DFT results

crystal; space group; method; magnetic moment [μB per atom]
tetragonal SnCo2Fe2Mn2Si; P-4m2; r²SCAN; 1.66